Calculated properties

We ran harmonic transition-state theory on RPBE//rev-vdW-DF2 on the bond-breaking step CH3CH2OH* → CH3CHOH* + hydrogen adatom on ruthenium (0001) with a preadsorbed CH2CHCHCH2 density of 2.0 nm⁻² (supercell area of 1.02 nm²) (remark: the reactant is unbound in this method, so this means little) and found that its log10 of the forward rate constant in s⁻¹ (200 °C) is 3.5, its log10 of the forward rate constant in s⁻¹ (300 °C) is 5.0 and its log10 of the forward rate constant in s⁻¹ (400 °C) is 6.1. We ran r2SCAN on an O atom (bonded to 4 In at 2.17 to 2.19 Å) in amorphous In2O3 (defect-free, quenched sample 7) (remark: such values missed their lab check; a learned potential made the glass; the sign means little, as η is near 1) and found that its quadrupole coupling C_Q of ¹⁷O is 1.10 MHz and its field-gradient asymmetry η is 0.94. When an I atom (in HfI3; bonded to Hf) of reacted HfI4 (split into HfI3 (on Co and Si) and I (on Co and Si)) on (111)-oriented CoSi2 with a bare surface ending in the atomic planes Si, Co, Si (surface concentration Γ = 0.91 nm⁻²) is calculated with RPBE ΔSCF on r2SCAN+rVV10 geometries (remark: not checked against measurements; other products may be lower), the core-level I 3d5/2 binding-energy shift (relative to I bonded to Hf in gaseous HfI4, after adding the adsorbate-free surface's work function) is -2.17 eV. When an O atom (bonded to 3 In at 2.13 to 2.15 Å) in amorphous In-Ga-Zn oxide (In:Ga:Zn = 10:1:1) (defect-free, quenched sample 5) is calculated with r2SCAN (remark: such values missed their lab check; a learned potential made the glass), the quadrupole coupling C_Q of ¹⁷O is 4.67 MHz and the field-gradient asymmetry η is 0.66. We ran PBEsol at r2SCAN's lattice on O at the P position (OP) in indium monophosphide (InP) (charge 0, Td symmetry, local vibrational mode: the only one, 3-fold degenerate, in a phonon gap) (remark: its lab check passed, but had no case like this; may depend on the cell's size and k-points) and found that its harmonic wavenumber is 252 cm-1. We ran r2SCAN+rVV10 on the band of the symmetric N-H stretch of weakly hydrogen-bonded NH2 bonded to Hf and Si (one mode per cell) at the reacting site after the step N-H* + HfCl4 → N-HfCl3* + HCl on NH2-terminated α-cristobalite SiO2(101) (4.9 NH2/nm²) (1.6 nm² surface cell) (remark: such values missed their lab check in r2SCAN+rVV10; one of several forms of this termination; the product may have lower forms) and found that its harmonic wavenumber is 3372 cm-1 and its harmonic wavenumber with D in place of H is 2446 cm-1. When Cd at the Mo position (CdMo) in cubic trimolybdenum silicide (Mo3Si) in Pm-3n is calculated with optB86b-vdW on r2SCAN geometries (remark: not checked against measurements), the solution energy (against bulk Cd and bulk Mo) is 3.30 eV. We ran r2SCAN ΔSCF on HSE06 geometries on an O atom (bonded to 1 Si at 1.64 Å, 1 Hf at 2.16 Å and 1 Zr at 2.20 Å; 3.1 Å from the defect's centre; 0.1 Å into the orthorhombic Hf0.5Zr0.5O2 from the interface) at an O vacancy with added 2 H (charge +2; at the interface) in a stack of orthorhombic Hf0.5Zr0.5O2(100) on amorphous SiO2 (remark: atoms' shifts narrowly missed their lab check; one small model of the interface; the alloy is an ordered stand-in) and found that its core-level O 1s binding-energy shift (relative to the mean line inside the orthorhombic Hf0.5Zr0.5O2 without the defect) is 1.19 eV. We ran transition-state theory on rev-vdW-DF2//r2SCAN+rVV10 on the ligand transfer F* + GeCl4 → Cl* + GeFCl3, which hands Cl to the added Al atom (originally bonded to 5 F) on α-AlF3(01-12) plus one AlF3 unit (1.92 nm² supercell) (remark: r2SCAN+rVV10 missed its lab check on barriers; a higher saddle may lie on the way; a lower path may exist; the barrier may be largely the molecule's release from another site; the products lie above the transition state) and found that its log10 of the rate of crossing the barrier in s⁻¹ (from the gas at 1 Torr, per free site, 150 °C) is -6.8, its log10 of the rate of crossing the barrier in s⁻¹ (from the gas at 1 Torr, per free site, 250 °C) is -5.1, its log10 of the rate of crossing the barrier in s⁻¹ (from the gas at 1 Torr, per free site, 350 °C) is -3.9, its log10 of the rate constant of crossing the barrier in s⁻¹ (from the adsorbed state, 150 °C) is -0.8, its log10 of the rate constant of crossing the barrier in s⁻¹ (from the adsorbed state, 250 °C) is 1.9 and its log10 of the rate constant of crossing the barrier in s⁻¹ (from the adsorbed state, 350 °C) is 3.8. When gaseous Nb(tBu)Cl4 (name: (tert-butyl)tetrachloroniobium) is calculated with ωB97M-V//ωB97X-D3(BJ) (remark: not checked against measurements), the vertical ionization energy is 9.75 eV, the adiabatic ionization energy (the cation is in loosely held pieces) is 7.35 eV, the vertical electron affinity is 2.57 eV, the adiabatic electron affinity is 2.96 eV and the anion vertical detachment energy is 3.17 eV. When polar orthorhombic (Pca21) ZrO2 with Sn on 6.25% of the cation sites ((001) film at 0% biaxial strain, one quasi-random Zr30Sn2O64 cell, lowest unconstrained path found for polarization reversal in 32 formula units) is calculated with LDA (remark: not checked against measurements), the switching barrier is 34.1 meV per formula unit. We ran PBEsol on HSE06 geometries on Hf on La's site next to Hf on La's site in hexagonal La2O3 in P-3m1 (charge +1, spin 1/2, about C1 symmetry, nucleus: Hf with 6 O at 2.10 to 2.15 Å, part of the defect, 3.96 Å from the atom with the most spin) (remark: this charge is never the stable one; the isotropic part lacks core polarization) and found that its isotropic ¹⁷⁷Hf hyperfine coupling a is 19.3 MHz and its axial ¹⁷⁷Hf hyperfine coupling b (A∥ = a + 2b) is 0.48 MHz. We ran HSE06 on r2SCAN geometries on an In atom (neighbours O at 2.12, 2.17, 2.17, 2.20 and 2.36 Å; H at 1.93 Å; nearest metal In at 3.16 Å; 1.93 Å from the defect) at an O vacancy holding two H (charge +2; as one H on metal and a hydroxyl; the missing O was bonded to 3 In and 1 Zn; nearest metals In at 2.1 Å, In at 2.2 Å, Zn at 2.7 Å, In at 2.7 Å and Zn at 2.9 Å) in amorphous 3:1:1 indium-gallium-zinc oxide (remark: such values missed their lab check, which had only other elements; a learned potential made the glass) and found that its quadrupole coupling C_Q of ¹¹⁵In is -87 MHz and its field-gradient asymmetry η is 0.50. When the reaction N2O* → N2* + O* on Ir(111) precovered with 1.9 hfac per nm² (1.61 nm² cell, hfac: hexafluoroacetylacetonate) is calculated with harmonic transition-state theory on optB88-vdW//rev-vdW-DF2 (remark: the same calculation in rev-vdW-DF2 missed its lab check on clean surfaces' barriers), the log10 of the forward rate constant in s⁻¹ (200 °C) is 13.0, the log10 of the forward rate constant in s⁻¹ (300 °C) is 13.1, the log10 of the forward rate constant in s⁻¹ (400 °C) is 13.1, the log10 of the backward rate constant in s⁻¹ (300 °C, per site at unit coverages) is -6.6 and the log10 of the reaction probability per collision from the gas (300 °C, if the layer doesn't block it) is -0.1. We ran PW6B95-D3(BJ)//ωB97X-D3(BJ) on the gas-phase ligand exchange Co(Me-amd)2 + SiH2Cl2 → Co(Me-amd)Cl + SiH2ClN(C(CH3)(NCH3))(CH3) (Me-amd: N,N'-dimethylacetamidinate) (remark: not checked against measurements) and found that its reaction enthalpy at 298 K is -27.6 kJ/mol. When a C atom (bonded to H and 2 N; one of 2 alike) of intact adsorbed 1,2,4-triazole on amorphous Al2O3 bearing 7.2 OH groups per square nanometer (surface concentration Γ = 0.90 nm⁻²) is calculated with r2SCAN ΔSCF on r2SCAN+rVV10 geometries (remark: not checked against measurements; one small patch, and a learned potential made the glass; the surface is metastable, as it has a lower form), the initial-state part of the C 1s shift (relative to C bonded to H and 2 N in gaseous triazole, a mean over 2 such atoms) is 0.69 eV. We ran ωB97X-D3(BJ) on the gas-phase abstraction Pt(MeCp)(CH3)3 + F → Pt(cyclo[C(CH2)CHCHCHCH])(CH3)3 + HF and found that its Hirshfeld charge on the Pt in the first product is 0.49 e, its F-H distance (new bond in the second product) is 0.93 Å, its F-H Mayer bond order (new bond in the second product) is 0.97 and its Hirshfeld charge on the F in the second product is -0.22 e. When adsorbed CH3OH on the rhodium (111) surface already bearing 1.9 methylcyclopentadienyl groups per square nanometer (supercell area of 1.57 nm²) is calculated with r2SCAN+rVV10//rev-vdW-DF2 (remark: the same calculation in rev-vdW-DF2 missed its lab check on clean surfaces; the slab's lower magnetic state isn't used), the adsorption energy (negative if bound) is -0.59 eV. When vacancy-mediated migration of Al in hexagonal hafnium diboride (HfB2) in P6/mmm (substitutional on the Hf site, paired with V_Hf) is calculated with r2SCAN, the Bader charge of Al (in the lowest state) is 2.35 e, the magnetic moment of Al (in the lowest state) is 0 μB, the relaxation volume (in the lowest state) is -6.7 Å³ and the shortest Al-B distance (in the lowest state) is 2.39 Å. When the reaction O-H* + O-ZnEt* → (O)2Zn* + C2H6 (later ligand exchange; following O-H* + ZnEt2 → O-ZnEt* + C2H6; the grafted Zn is bonded to two O and one OH of the surface) on monoclinic HfO2(001) hydroxylated to 7.6 bridging OH/nm² (cell area 1.06 nm²) is calculated with r2SCAN+rVV10 (remark: this method missed its lab check on barriers), the activation barrier is 1.71 eV. When the gas-phase oxygen transfer Ru(cymene) + N2O → RuO(cymene) + N2 (cymene: p-cymene) is calculated with ωB97X-D3(BJ), the N-O distance (reacting bond in the second reactant) is 1.18 Å, the N-O Mayer bond order (reacting bond in the second reactant) is 1.74 and the Hirshfeld charge on the N at the reaction site in the second reactant is 0.22 e. When Rh on Ga's site in InGaZnO4 in P2/m (Ga and Zn ordered in rows, charge -1, spin 1/2, about Cs symmetry, nucleus: Ga with 5 O at 1.87 to 2.15 Å, 5.51 Å from the atom with the most spin) is calculated with DD-PBE0 on HSE06 geometries, the quadrupole coupling eQVzz/h of ⁶⁹Ga is 7.75 MHz and the net spin on the atom (in its Voronoi cell) is 0.001 electrons. When extra O atom at an interstitial site near the amorphous HfO2/amorphous InGa3Zn2O8 interface (site 2.5 Å deep on the a-HfO2 side of interface 1, coordination 2 Hf + 1 O for q = +2, 3 Hf + 1 Zn for q = -2) is calculated with HSE06 (remark: one site in one model; the defect moves or rebonds away from this site; its depth differs with its charge; this method missed its lab check), the transition level above valence band of amorphous InGa3Zn2O8 (+2/0) is 1.28 eV, the transition level below conduction band of amorphous InGa3Zn2O8 (+2/0) is 1.58 eV, the transition level above valence band of amorphous HfO2 (+2/0) is 0.74 eV and the transition level below conduction band of amorphous HfO2 (+2/0) is 4.81 eV. When an In atom (with a share of the trapped electrons; neighbours O at 2.15, 2.21, 2.22 and 2.33 Å; nearest metal Ga at 2.58 Å; 1.54 Å from the defect) at an O vacancy with one H 3.6 Å away (charge -1; as H on metal; the missing O was bonded to 1 In and 2 Ga; the metals nearest to the vacant site are In at 1.5 Å, Ga at 1.7 Å, In at 2.5 Å, Ga at 3.0 Å and Ga at 3.3 Å) in non-crystalline In-Ga oxide of metal composition In:Ga = 1:2 is calculated with HSE06 ΔSCF on r2SCAN geometries (remark: not checked against measurements; a learned potential made the glass; metals trap two of the electrons, and in HSE06 such forms are almost never as stable as charge +1; without the cell's charged background, about 0.2 eV higher per unit of positive charge), the core-level In 3d binding-energy shift (relative to its element's mean in the defect-free film) is -0.37 eV. We ran PBE0-D3(BJ)/SMD//B3LYP-D4 on the NH3-aided aqueous reaction of water with the SiGe model cluster Si(GeH3)3-GeH3 that breaks the Si–Ge bond (associative pathway, 3 additional explicit waters, etchant concentration 1 mol/L) (remark: this method missed its lab check; ωB97M-V's barriers for Ge and SiGe are far above those from measured etch rates) and found that its Gibbs energy barrier at 25 °C (largest rise from the reactants or any minimum reached first) is 88.3 kJ/mol and its log10 of the Eyring rate per bond in s⁻¹ (25 °C, 1 mol/L of etchant) is -2.7. When Nb at the Zr position paired with an interstitial H atom (Nb_Zr–H_i) in monoclinic zirconium(IV) oxide in P21/c (charge +1, spin 1/2, about C1 symmetry, nucleus: Nb with 7 O at 2.05 to 2.21 Å and 1 H at 2.34 Å, part of the defect and with the most spin) is calculated with PBEsol on HSE06 geometries, the net spin on the atom (in its Voronoi cell) is 0.656 electrons. We ran HSE06 on r2SCAN geometries on an O atom (bonded to 1 In and 3 Zn; to 2 In and 2 Zn without the defect; 2.36 Å from the defect) at an O vacancy holding one H (charge -1; as H on metal; the missing O was bonded to 4 Zn; nearest metals Zn at 1.8 Å, Zn at 1.9 Å, Zn at 2.1 Å, Zn at 2.1 Å and Ga at 3.5 Å) in amorphous 5:1:6 indium-gallium-zinc oxide (remark: such values missed their lab check; a learned potential made the glass; it may ionize in a larger cell; metals trap two of the electrons, and in HSE06 such forms are almost never as stable as charge +1) and found that its quadrupole coupling C_Q of ¹⁷O is 1.00 MHz. We ran HISS on As at the Se position (AsSe) in zinc monoselenide (ZnSe) (overall spin moment 1 μB when the defect charge is 0, 0 μB when it is -1) and found that its mass-weighted displacement ΔQ between the charge states (0/-1) is 3.09 amu^½ Å and its largest displacement of an atom between the charge states (0/-1) is 0.23 Å. When an isolated Fe adatom on NH-terminated TiN(111) (1 ML NH on the sites of the next N layer) is calculated with transition-state theory on rev-vdW-DF2 (remark: the same calculation in r2SCAN+rVV10 missed its lab check on barriers; an idealized termination; the prefactor is assumed, and may be tenfold off), the rate per path of hopping in the easiest direction (25 °C) is 1.8e-08 s⁻¹, the rate per path of hopping in the easiest direction (100 °C) is 0.00030 s⁻¹, the rate per path of hopping in the easiest direction (250 °C) is 22 s⁻¹ and the rate per path of hopping in the easiest direction (400 °C) is 11000 s⁻¹. We ran HSE06 on Si on Ga's site with added H near the interface of Al2SiO5 on GaN(0001) (3.5 Å into the GaN from interface 1, the Ga face, (0001), of GaN against Al2SiO5) (remark: one site in one model; the passivant doesn't stay bonded at the defect; not checked against measurements) and found that its binding energy (positive if bound) relative to interstitial H 5.1 Å into the GaN (Fermi level at the VBM of GaN) is -0.15 eV and its binding energy (positive if bound) relative to interstitial H 5.1 Å into the GaN (Fermi level at mid-gap of GaN) is -0.15 eV. When C at the O position paired with F at the O position (CO–FO) in ordered Hf0.5Zr0.5O2 in Pc (polar orthorhombic phase, Hf and Zr in alternate (001) planes, charge 0, spin 1/2, on the O site with 1 Hf and 2 Zr at a mean 2.11 Å and the O site with 2 Hf and 2 Zr at a mean 2.19 Å, about C1 symmetry, nucleus: O with 2 Hf at 2.12 to 2.23 Å and 2 Zr at 2.15 to 2.27 Å, 2.55 Å from the atom with the most spin) is calculated with PBEsol on HSE06 geometries (remark: this charge is never the stable one), the isotropic ¹⁷O hyperfine coupling a is -18.4 MHz, the axial ¹⁷O hyperfine coupling b (A∥ = a + 2b) is -9.37 MHz, the quadrupole coupling eQVzz/h of ¹⁷O is -0.95 MHz and the net spin on the atom (in its Voronoi cell) is 0.064 electrons. When an ordered monolayer of the sulfonic acid C6H6O3S (R-SO3H → RSO3* + ½ H2, R = phenyl) on bare Pt(111) surface (packing density 4.28 molecules/nm², 2 per supercell) is calculated with optB88-vdW on rev-vdW-DF2 geometries (remark: not checked against measurements; noisy by about 0.05 eV), the work function of the uncoated surface is 5.99 eV.